Compound & Space group & Theory & Remark & Lattice constant c [Å] \\
\hline
ordered AlSe$_{0.5}$S$_{0.5}$ & P-6m2 & PBE+D3(BJ) & doubtful & 16.04 \\
B2NSb & P-6m2 & r2SCAN+rVV10 & doubtful: two programs disagree under rev-vdW-DF2 & 7.427 \\